Computed values

## second transition state in the aqueous cleavage of the Si-N bond of Si(NH2)2-NH in the ring Si(NH2)2NH(SiH2NH)2 (a cluster model of silicon nitride) by HF with H3O⁺, 3 further explicit waters, etchant at 1 mol/L, its parts already together, associative path; at this point: Si-O forms
ωB97M-V/SMD//B3LYP-D4 results
Si-N Wiberg bond order (bond to the leaving group): 0.75
intrinsic atomic orbital charge on the central Si: 1.79 e
intrinsic atomic orbital charge on the leaving N: -1.21 e
Si-O Wiberg bond order (forming bond): 0.07

## 4H-SiC [P63mc], interstitial Ti, 4H polytype, charge +1, spin 3/2, about C3v symmetry, nucleus: Si with 4 C at 1.86 to 1.97 Å and 1 Ti at 2.47 Å, 2.47 Å from the atom with the most spin, mean of 3 alike
r2SCAN on HSE06 geometries results
net spin on the atom (in its Voronoi cell): 0.074 electrons

## gas-phase dissociative ionization e⁻ + HtBu-amd → (CH3)2CNHC(CH3)NC(CH3)3 + CH3⁺ + 2 e⁻, parent molecule: N,N'-di-tert-butylacetamidine
B2GP-PLYP-D3(BJ)//ωB97X-D3(BJ) results
remark: this method's mean absolute error is over its lab check's limit
thermochemical threshold energy at 0 K: 13.20 eV

## gas-phase dissociative ionization e⁻ + MePO3H2 → PO(OH)2 + CH3⁺ + 2 e⁻, parent molecule: methylphosphonic acid
r2SCAN-D4//ωB97X-D3(BJ) results
remark: not checked against measurements
thermochemical threshold energy at 0 K: 13.76 eV

## one Mg atom on defect-free freestanding single-layer 1H-MoTe2, adsorption site, 63-atom periodic sheet
HSE06+rVV10 on r2SCAN+rVV10 geometries results
highest filled level relative to the vacuum (on the atom's side): -4.54 eV
lowest empty level relative to the vacuum (on the atom's side): -3.70 eV

## single layer of MoS2, one impact of a neutral 5 eV H atom, normal incidence, impact parameters 1.44 and 1.89 Å to two top-layer S atoms, slab at 0 K, depth measured from the topmost host atom, positive inward
r2SCAN molecular dynamics results
remark: one trajectory, not a mean
kinetic energy of the projectile (at 12.7 fs): 4.52 eV
kinetic energy of the projectile (at 16.8 fs): 4.77 eV
kinetic energy of the projectile (at 21.1 fs): 4.83 eV
kinetic energy of the projectile (at 27.1 fs): 4.91 eV
kinetic energy of the projectile (at 31.2 fs): 4.86 eV

## N_O in amorphous In-Ga-Zn-O (In:Ga:Zn = 3:1:1), oxygen position formerly bound to one gallium (1.83 Å) and two indium atoms (2.07, 2.20 Å)
r²SCAN results
remark: a learned potential made the glass; not checked against measurements, and a related check on crystals missed; one site in one model; in a larger cell the conduction band may take its electrons
reaction energy of filling the O vacancy (negative if favourable) (from ½N2, charge 0 when empty and -1 when filled, Fermi level at the conduction band minimum): 1.38 eV
reaction energy of filling the O vacancy (negative if favourable) (from ½N2, charge +2 when empty and -1 when filled, Fermi level at the conduction band minimum): 1.64 eV

## cubic elemental silicon [Fd-3m, no. 227], substitutional Ni on the Si site at the Lomer dislocation core, Burgers vector 1/2⟨110⟩, line along ⟨110⟩, glide plane (001), core structure: 5/7 ring, one defect per 15.4 Å of line
r²SCAN results
remark: the crystal between the cell's cores is strongly sheared
distance from Ni to its nearest atom (in the bulk, charge -1): 2.25 Å
Löwdin charge of Ni (in the bulk, charge -1): 0.61 e
Hirshfeld moment of Ni (in the bulk, charge -1): 1.00 μB

## dissociation of GeOCl into GeCl and O in the gas phase
B2GP-PLYP-D3(BJ)//ωB97X-D3(BJ) results
remark: not checked against measurements
bond dissociation energy at 0 K: 3.86 eV

## clean Si(001)-2×1, reaction BH3(g) → BH2* + H* (dissociative adsorption; BH2 goes to the As atom and H to the Si atom) at the two atoms of one dimer (bare Si and bare As), 2.36 nm² cell
r2SCAN+rVV10 results
remark: not checked against measurements; the adsorbed state is at another site
adsorption energy before reaction (negative if bound): -2.22 eV

## the aqueous conversion of [In(C2H4NO2)(H2O)4]²⁺ (octahedral, singlet, ligand bound by 1 O on N and 1 carbonyl O, protonated at amide N) to [In(C2H4NO2)(H2O)5]²⁺ (pentagonal bipyramidal, singlet, ligand bound by 1 O on N and 1 carbonyl O, protonated at amide N), balanced by liquid water; ligand, in any protonation state: acetohydroxamate
PBE0-D3(BJ)/SMD//B3LYP-D4 with no outer waters results
remark: not checked against measurements
standard Gibbs energy change at 25 °C: 13.9 kJ/mol

## F_O in amorphous In-Ga-Zn-O (In:Ga:Zn = 3:2:1), charge -1, as a fluoride ion, with two electrons trapped near it, with F bonded to Zn at 1.97 Å, Ga at 2.10 Å
r²SCAN results
remark: a learned potential made the glass
highest harmonic wavenumber of the defect's atoms, with the host held: 441 cm-1
Bader charge of that F: -0.83 e

## InGaZnO4 (amorphous, 6.9 surface OH per nm²), Si atom (bonded to 3 Cl and Si) of intact adsorbed Si2Cl6, surface concentration Γ = 0.86 nm⁻²
r2SCAN ΔSCF on r2SCAN+rVV10 geometries results
remark: its lab check passed, but had no case like this; one small patch, and a learned potential made the glass; the surface is metastable, as it has a lower form; at best metastable, as a reacted form is lower; a bond of the surface opens
core-level Si 2p3/2 binding energy (from the vacuum level of the adsorbate-free surface, calibrated to one measured line): 107.16 eV

## gas-phase reaction MgCp(OMe) → MgCp + OMe
a collision-limit estimate on r2SCAN-D4//PBE0-D3(BJ) results
remark: not checked against measurements
log10 of an upper bound on the high-pressure rate constant in s⁻¹ (200 °C): -22.4
log10 of an upper bound on the high-pressure rate constant in s⁻¹ (300 °C): -15.3
log10 of an upper bound on the high-pressure rate constant in s⁻¹ (400 °C): -10.2

## bare tungsten(110), reaction MoOCl4 → MoOCl3* + Cl* at a full inhibitor layer of acetic acid (bound by AcOH → C2H3O2* + ½ H2; 7.4 per nm²), less one molecule per cell,, 1.48 nm² surface unit cell, gas-phase pressure of 10 Pa
transition-state theory on rev-vdW-DF2//r2SCAN+rVV10 results
remark: not checked against measurements; a product has no bond to the surface, and might desorb; each molecule is taken to wait as the bound ion; the adsorbed precursor is ionized, so this holds only at about one per cell; the inhibitors move aside, over an unknown barrier; the product can fall back, so it assumes a further step that takes 1 s; the top may be a constrained point on the way into the layer; with estimated vibrations
log10 of the net rate per site in s⁻¹, ignoring competing reactions (250 °C): -7.5
log10 of the net rate per site in s⁻¹, ignoring competing reactions (400 °C): -6.1
log10 of the net rate per site in s⁻¹, ignoring competing reactions (550 °C): -6.1

## Pca2_1 ZrO2 with 12.5 cat.% Y filling consecutive cation layers one by one along the a axis and compensating V_O on 3.12% of O sites, unstressed Zr28Y4O62 supercell, single-domain, long axis labelled 1, positive 3 along the polarization relative to the fluorite parent phase
HSE06 results
remark: not checked against measurements; the polar phase is strongly distorted
piezoelectric constant d33: -1.7 pm/V
piezoelectric constant d31: 0.7 pm/V
piezoelectric constant d32: -2.3 pm/V
piezoelectric constant d15: 2.4 pm/V
piezoelectric constant d24: 21.9 pm/V
piezoelectric constant d33,f of a clamped film (along c): -2.26 pm/V